- TeOCl(OH)2(H2O)⁻ (aq), distorted square pyramid, spin multiplicity 1: ωB97M-V/SMD//B3LYP-D4 with no outer waters E(HOMO) -9.218 eV, ε_LUMO (orbital may be diffuse) 0.649 eV, solvation energy from a continuum solvent model -333.2 kJ mol⁻¹, dipole moment in the center-of-mass frame 11.95 D
- SiO2(101) (α-cristobalite, 4.9 single silanols/nm²), band of the skeletal bend at CH bonded to two C and Hf (the lower in wavenumber of 2 such; 2 modes per cell) at the reacting site after the step O-Hf(C5H5)(NMe2)(OH)* + H2O → O-Hf(C5H5)(OH)2* + HNMe2 (earlier: HfCp(NMe2)3 binds at O-H and loses NMe2 as HNMe2, then H2O replaces the grafted group's NMe2 with OH, releasing HNMe2), 1.6 nm² surface cell: r2SCAN+rVV10 (remark: the product may have lower forms) participation of the named motion in the band 78 %